DFT results

a-SiO$_2$ with 4.1 surface OH sites per nm², etch step (*O)2SiF2 + H(g) → (*O)SiHF2 + *O• (H• breaking the Si-O back bond, from the Si side; once the site has reacted with 1 HF), at a site with one Si that starts bonded to F at 1.57, F at 1.58, O at 1.60 and O at 1.61 Å, whose 1.61 Å bond breaks, 1.45 nm² cell by r²SCAN+rVV10 (remark: one patch of a glass that a learned potential made; one site of one small amorphous model; the surface is metastable, as it has a lower form) => zero-point contribution to the adsorption energy of the reactant 0.05 eV